First-principles data

formula	symmetry	case	method	remark	result	experiment
PdGa₂	Fm-3m	-	LAK	-	ΔEf -0.4 eV atom⁻¹	-
antifluorite Mg₂Si	-	external pressure of 6 GPa	HSE12s	-	calculated bandgap 0.4 eV	Mg2Si (Fm-3m) at ambient pressure: band gap 0.78 eV (0 K)
AgCuF₆	R-3	-	DFT-HSE06	-	volume 13 A^3/atom	-
V₃N	P6₃22	-	DFT-r2SCAN	-	volume 11 A^3/atom	-
Li₂TlBiO₄	I-42m	-	r2SCAN+D4	-	volume 13 A^3/atom	-
In2Ga2N3Sb	R3m	at 4 GPa	HSE12	-	density of states N(E) averaged over approximately EF ± 0.2 eV 0.079 states/eV per atom	-
LuWO₄	P2/c	external pressure of 5 GPa	BEEF-vdW	-	density of states N(E) averaged over approximately EF ± 0.4 eV 0.467 states/eV per atom	-
In4P2AsSb	P3m1	at 2 GPa	DFT-r2SCAN	without LO-TO splitting	highest optical phonon frequency at Γ 331 1/cm	-
Zr3IrNi2Zn3	P-62m	-	DFT-r2SCAN	-	unit-cell parameter a 7.076 Å; cell parameter along the c axis 3.296 Å; theoretical density 9.056 g/cm³; average nearest-neighbour interatomic distance 2.619 Å	-
CdHgZn₂S₄	Cm	-	SevenNet-0 (machine-learned potential)	-	frequency of the lowest Γ-point optical mode (negative values denote imaginary frequencies) 35.96 1/cm	-
Si7C	I-42m	at 7.5 GPa	GFN1-xTB (tight binding)	-	volume 18 A^3/atom	-
C2H2O4	P21/c	at 4 GPa	G0W0+BSE	-	binding energy E_bind of the lowest momentum-direct exciton 2.487 eV; excitation energy of the lowest-lying bright excitonic state 6.127 eV; real part of the complex refractive index at 589 nm with excitonic effects 1.660	-
La₇GaO₁₂	P1	-	DFT-r2SCAN	-	ΔEf -3.4 eV atom⁻¹	-
ZrTa2Ga4	I4/mmm	-	DFT-r2SCAN	-	volume 17 A^3/atom	-
Mg₄SnC₂Sb	P-6m2	-	DFT-r2SCAN	-	volume 18 A^3/atom	-
AlB2-type HfB2	P6/mmm	-1.5% uniaxial strain along [11-20]	rev-vdW-DF2	without LO-TO splitting	highest optical phonon frequency at Γ 849 1/cm	-
InAl₄P₅	Imm2	-	DFT-PBEsol	-	hole effective mass mh* harmonically averaged over directions 0.455 m_e; modulus of rigidity (Hill average) 42.73 GPa; VRH Young's modulus 109.3 GPa; polycrystalline Poisson's ratio ν (Hill average) 0.279; empirical Vickers hardness estimate 6.452 GPa	-
Be₃Hg₂ZnTe₆	P3m1	-	DFT-HSE06	-	calculated minimum direct band gap 1.074 eV; hole effective mass mh* harmonically averaged over directions 0.307 m_e	-
Ta₂TiSnS₈	P-1	-	r2SCAN+rVV10	-	density of states N(E) averaged over approximately EF ± 0.4 eV 0.409 states/eV per atom	-
Mn₅As	Cmmm	-	DFT-PBEsol	doubtful	B0 208 GPa	-
Sb₄S₅	P2₁	external pressure of 1 GPa	rVV10	-	calculated bandgap 1.0 eV	-
La₃AuGa₂	P4/mmm	-	DFT-HSE06	-	frequency of the lowest Γ-point optical mode (negative values denote imaginary frequencies) 43.50 1/cm	-
ZrTaP	P-62m	-	DFT-PBEsol	doubtful	basal-plane ρe-ph at room temperature 310.6 μΩ·cm; phonon contribution to the c-axis resistivity at room temperature 89.69 μΩ·cm; dimensionless electron–phonon coupling λel-ph 1.558; electron mean free path at room temperature 1.387 nm	-
Si₅C	I-4m2	-	vdW-DF3-opt2	-	volume 17 A^3/atom	-